DFT results

We ran r²SCAN on trigonal KCaBiI6 (space group P312) and found that its hole effective mass mh* harmonically averaged over directions is 2.257 m_0.